r2SCAN meta-GGA predicts that In<sub>5</sub>Ga<sub>2</sub>As<sub>7</sub> (space group I-4m2) has an a-axis lattice constant of 4.227 angstrom and a c lattice constant of 42.00 angstrom. AM05 gives Y<sub>2</sub>CoZn (space group Fm-3m) a mean density of states in a window of roughly ±0.4 eV centred on E<sub>F</sub> of 0.769 states/eV per atom. DFT (PBEsol) gives P substituting for Se in MgCd5SeTe5 (space group Pm) (1 in 4) a ΔE<sub>sub</sub> of 1.92 eV. DFT-LDA predicts that CsLiCdSe<sub>2</sub> (space group I-4m2) has an electron effective mass m* of 0.17 m_0. r2SCAN meta-GGA gives a substitutional antimony impurity at the sulfur site (Sb<sub>S</sub>) (next to 1 Hg and 3 Zn) in Cd<sub>2</sub>HgZn<sub>3</sub>S<sub>6</sub> (space group P3m1) (1 out of 18) (remark: doubtful: the moment doesn't fit the electron count, so bands are partly filled on this k-mesh) a total magnetic moment per cell of 0.556 μ_B and a largest single-site spin moment (m<sub>max</sub>) of 0.140 μ_B. HSE06 hybrid DFT predicts that Mg<sub>4</sub>PtSi<sub>2</sub>(11-20) (space group R-3m) (4.4 Å thick film) has a mean density of states in a window of roughly ±0.2 eV centred on E<sub>F</sub> of 0.317 states/eV per atom. r2SCAN meta-GGA predicts that neutral silver on the zinc site (Ag<sub>Zn</sub>) in LaAg<sub>3</sub>Zn<sub>2</sub> (space group P6/mmm) (periodic cell with 36 atoms) has a mean outward NN displacement Δr around the defect of 0.070 angstrom and a maximum host-atom displacement Δr<sub>max</sub> of 0.077 angstrom. HSE06 hybrid DFT gives the (110) surface of Pb3SnSe3Te (space group P4mm) (9.4 Å film) a calculated energy gap of 0.59 eV.